{"formula": "amorphous 2:3:1 indium-gallium-zinc oxide", "case": "O vacancy holding one H (charge 0; as H on metal; the missing O was bonded to 1 In and 2 Ga; nearest metals Ga at 1.8 Å, Ga at 2.0 Å, In at 2.5 Å, In at 2.6 Å and Ga at 3.5 Å)", "xc": "HSE06 on r2SCAN geometries", "remark": "not checked against measurements; a learned potential made the glass; it may ionize in a larger cell; this form is never the stable one in HSE06", "root-mean-square width of the entire electron spin resonance spectrum arising from indium, gallium and hydrogen hyperfine interactions [mT]": 604.1, "overall ESR hyperfine broadening from In, Ga and H nuclei (standard deviation σ, single dominant nucleus excluded) [mT]": 48.6, "participation ratio P of the spin distribution (~170-atom cell, whole cell = 1)": 0.034}
{"formula": "amorphous InGaO_x (In/Ga = 1/5)", "case": "O vacancy with one H 3.1 Å away (charge 0; as a hydroxyl; the missing O was bonded to 1 In and 2 Ga; the metals nearest to the vacant site are Ga at 1.5 Å, Ga at 1.5 Å, Ga at 3.0 Å, In at 3.0 Å and In at 3.4 Å)", "xc": "r2SCAN meta-GGA", "remark": "not checked against measurements; a learned potential made the glass; this form is never the stable one in HSE06", "root-mean-square width of the entire electron spin resonance spectrum arising from indium, gallium and hydrogen hyperfine interactions [mT]": 152.8, "overall ESR hyperfine broadening from In, Ga and H nuclei (standard deviation σ, single dominant nucleus excluded) [mT]": 29.4, "participation ratio P of the spin distribution (~180-atom cell, whole cell = 1)": 0.021}
{"formula": "amorphous InGaZnO4 cooled from the melt at 3 K/ps", "case": "O vacancy holding one H (charge 0; as H on metal; the missing O was bonded to 2 In and 1 Zn; nearest metals In at 1.9 Å, In at 2.1 Å, Zn at 2.1 Å, Ga at 3.3 Å and Zn at 3.4 Å)", "xc": "LAK on r2SCAN geometries", "remark": "not checked against measurements; a learned potential made the glass; it may ionize in a larger cell; this form is never the stable one in HSE06", "root-mean-square width of the entire electron spin resonance spectrum arising from indium, gallium and hydrogen hyperfine interactions [mT]": 393.7, "overall ESR hyperfine broadening from In, Ga and H nuclei (standard deviation σ, single dominant nucleus excluded) [mT]": 155.3, "participation ratio P of the spin distribution (~170-atom cell, whole cell = 1)": 0.054}
{"formula": "amorphous GaZnO_x (Ga/Zn = 5/1)", "case": "interstitial H (charge 0; with a neutral H atom or a hole on O)", "xc": "HSE06 on r2SCAN geometries", "remark": "not checked against measurements; a learned potential made the glass; such forms are almost never the stable ones", "SD of the complete ESR hyperfine pattern from In, Ga and H (6-site average) [mT]": 21.4, "rms width of the whole ESR spectrum from In, Ga and H hyperfine splittings (smallest of 6 sites) [mT]": 20.3, "rms width of the whole ESR spectrum from In, Ga and H hyperfine splittings (largest of 6 sites) [mT]": 22.7, "SD (1σ) of the rms width of the whole EPR hyperfine pattern (In, Ga and H nuclei, 6 sites) [mT]": 0.9}